In7ScN8 (space group C2/m), uniaxial [001] strain of -3% by GGA-PBE → first-shell N bond distance (max.) 2.382 angstrom, average strain perpendicular to the loading direction 0.793 %